DFT results

Compound & Symmetry & System & experiment & Theory & Calculated electronic band gap [eV] \\
\hline
zinc orthosilicate-III & Pnma & +1.5% [001]/[010] shear strain & unstrained Zn2SiO4 (willemite, R-3): band gap 5.4 eV & DD-RSH-CAM & 7.1 \\